| formula | space group | case | functional | remark | result |
|---|---|---|---|---|---|
| LaCa2Se3 | P-3m1 | S_Se (next to 3 Ca and 3 La), 1/12 substitution | AM05 | doubtful: it includes the strain energy of another functional's geometry | substitutional energy -0.26 eV |
| YScTe | P4/nmm | (100) surface, 12.6 Å film | HSE06 hybrid DFT | - | D(E) averaged from about 0.2 eV below to about 0.2 eV above E_F 0.595 states/eV per atom |
| Ba2GeBi2 (010) | C2/m | 9.2 Å slab | r2SCAN meta-GGA | - | CBM depth below vacuum 3.17 eV |
| Nb5Se4 | I4/m | Br_Se, 1/12 substitution | r2SCAN meta-GGA | - | D(E) averaged from about 0.4 eV below to about 0.4 eV above E_F 0.536 states/eV per atom |
| V2AlC | - | (11-20) film, about 7 Å thick (on the ordered crystal's own axes) | r2SCAN meta-GGA | - | E_vac − E_F 3.70 eV |
| TiTa2Nb6 | C2/m | (001) surface, 10.0 Å film | HSE06 hybrid DFT | doubtful: it includes the strain energy of another functional's geometry | γ_surf 2.74 J m-2 |
| Al5Ir4Nb | P4/mmm | Ge_Al (site 3 of 3), 1/20 substitution | r2SCAN meta-GGA | - | substitutional energy 2.73 eV |
| Pt4NiAg | P4/mmm | (110) surface, 3.9 Å film | BEEF-vdW | - | magnetic moment per atom 0.24 μ_B/atom |
| magnesium orthogermanate | Fd-3m | - | SevenNet-0+D3(BJ) (machine-learned potential) | - | formation energy from the elements -2.47 eV atom⁻¹ |
| TiNb2Ta2C5 | R3m | Hf_Nb (site 2 of 2), 1/8 substitution | DFT (PBEsol) | - | D(E) averaged from about 0.4 eV below to about 0.4 eV above E_F 0.317 states/eV per atom |
| CdZn6S7 | R3m | Se substituting for S (site 4 of 7), 1 in 21 | r²SCAN+D3(BJ)-ATM+SOC | doubtful: it includes the strain energy of another functional's geometry | substitutional energy 0.42 eV |
| Pd6Sc3LuY2 | Immm | - | r2SCAN meta-GGA | - | D(E) averaged from about 0.4 eV below to about 0.4 eV above E_F 0.615 states/eV per atom; Γ-point frequency of the computational cell's topmost phonon branch 216.6 1/cm; formation energy referenced to the Fm-3m phases of YScPd2 and LuScPd2 0.203 meV per atom |
| Ga3NiY3Si2 (10-10) | P-62m | 11.8 Å slab | HSEsol | - | calculated E_gap 0.00 eV |
| RhZrAs | F-43m | - | r2SCAN meta-GGA | - | formation energy from the elements -1.16 eV atom⁻¹ |
| thallous fluoride (010) | Pmmn | 17.8 Å slab | DFT (PBEsol) | - | calculated direct gap E_g,dir 3.193 eV |
| Cd2Mg2KAs3 | R-3m | V_As^{0} (4-fold site), simulation box of 32 atoms | r²SCAN+D3(BJ)-ATM | doubtful: the moment doesn't fit the electron count, so bands are partly filled on this k-mesh | total spin moment per cell 0.556 Bohr magnetons; max. atomic spin moment m_s 0.043 Bohr magnetons |
| TaHfS2Te2 | P3m1 | Ta_Te^{0} (next to 3 Ta), simulation box of 24 atoms | r²SCAN+D3(BJ) | - | mean outward NN displacement Δr around the defect -0.251 Å; maximum change in position of a host atom 0.287 Å |
| PtGa2In6O8 | Fm-3m | - | DFT (PBEsol) | - | formation energy from the elements -1.50 eV atom⁻¹ |
| SrCuP | P-6m2 | (11-20) surface, 14.1 Å film | DFT (PBEsol) | - | γ_surf 1.03 J m-2 |
| Sn2GeN4 | Imma | - | HSE06 hybrid DFT | doubtful: it includes the strain energy of another functional's geometry | formation energy referenced to the Fd-3m phases of Ge3N4 and Sn3N4 58.15 meV per atom |
| Cu6CaAs2 | P4/mmm | B_i^{0}, 36-atom cell, chemical potentials of the pure elements | BEEF-vdW | doubtful: it includes the strain energy of another functional's geometry | defect formation enthalpy ΔH_f 2.01 eV |
| Al6PAs5 | C2 | - | TASK | - | calculated E_gap 2.34 eV |
| AlCoSi | P21/m | Pd_Co, 1/12 substitution | HISS | doubtful: this method may have relaxed the cell to another structure than the given one | D(E) averaged from about 0.4 eV below to about 0.4 eV above E_F 0.256 states/eV per atom |
| ZrHf4N4 | I4/m | V_N^{0}, 36-atom cell, chemical potentials of the pure elements | DFT (PBEsol) | - | defect formation enthalpy ΔH_f 3.77 eV |